Calculated properties

According to OFR2, LaHf2Al4 (space group I4/mmm) has a density of electronic states g(E) within roughly 0.2 eV on either side of the Fermi level of 0.893 states/eV per atom.
According to PBEsol, ZrSi2-type hafnium digermanide (-1% uniaxial strain along [001]) has a density of electronic states g(E) within roughly 0.2 eV on either side of the Fermi level of 0.268 states/eV per atom, a total energy per atom referenced to zero strain of 0.909 meV per atom and a uniaxial stress (tension positive) of -1.717 GPa.
At the r²SCAN level, HfWCu4 (space group F-43m) shows a density of electronic states g(E) within roughly 0.2 eV on either side of the Fermi level of 0.815 states/eV per atom, a DOS spin polarization near EF of -1.50 % and a max. atomic spin moment ms of 1.301 Bohr magnetons.
At the r²SCAN+rVV10 level, MgCoGe (space group P4/nmm) (+1.5% biaxial strain in the (001) plane, other dimensions held) shows a density of electronic states g(E) within roughly 0.2 eV on either side of the Fermi level of 0.542 states/eV per atom, a total energy per atom referenced to zero strain of 5.401 meV per atom and a mean in-plane normal stress in the tension-positive convention of 3.588 GPa.